| crystal | symmetry | theory | result |
|---|---|---|---|
| trigonal CaInGaF6 | P312, trigonal | r2SCAN | electron Frohlich coupling 6.09; hole Frohlich coupling 10.1; mean longitudinal polar phonon 29 meV |
| wurtz-stannite Cu2CdSiSe4 | - | r2SCAN | electron Frohlich coupling 0.245; electron polaron binding 5.9 meV; electron polaron mass 0.12 m_e; hole Frohlich coupling 0.569; hole polaron binding 14 meV; mean longitudinal polar phonon 24 meV |
| monoclinic BaBi2Ga2O7 | C2, monoclinic | r2SCAN | electron Frohlich coupling 3.39; electron polaron binding 149 meV; electron polaron mass 2.2 m_e; mean longitudinal polar phonon 42 meV |
| trigonal KCaBe2(BO3)2F | P-31c, trigonal | r2SCAN | electron Frohlich coupling 2.75; electron polaron binding 204 meV; electron polaron mass 1.0 m_e; hole Frohlich coupling 8.05; mean longitudinal polar phonon 71 meV |